DFT results

At the GGA-PBEsol level, a sheet of BN (isotropic in-plane strain of +3%) shows a minimum optical phonon frequency ω_min at the Γ point (imaginary modes negative) of 807.3 1/cm.

At the GGA-PBEsol level, AuBi (space group P4/mmm) shows a density of 14.70 g/cm³, a mean NN distance of 3.100 Å, an a-axis lattice constant of 3.599 Å, a c of 3.541 Å and an average of the 12 shortest interatomic distances from the Au site of 3.257 Å.

At the PBE0@PBE level, K2SbNbO6 (space group Pm, monoclinic) (+4.5% [100]/[010] shear strain) shows a calculated E_gap of 3.2 eV.

According to GGA-PBE, TiMoCo2Al4 (space group Pmm2) has a V/N of 14 Å³/atom.

At the GGA-PBEsol level, Ta2W3Ge2Si8 (space group Fmm2) (+2% biaxial strain in the (001) plane) shows a calculated E_gap of 0.0 eV.

According to GGA-PBE, Pb2HfSnO6 (space group P4mm, tetragonal) has a V/N of 14 Å³/atom.

At the r²SCAN level, K4ZnP2 (space group R-3m, rhombohedral) (+4.5% [0001]/[1-100] shear strain) shows an electron effective mass of 0.30 mₑ.

According to r²SCAN, Y2CoGa8 (space group P4/mmm) has a V/N of 18 Å³/atom.